{"compound": "diffusion of the pair of substitutional Cl and a vacancy on Al sites in bulk Al3Sc", "method": "RPBE", "remark": "the same calculation in r2SCAN missed its lab check", "migration activation energy [eV]": 1.41}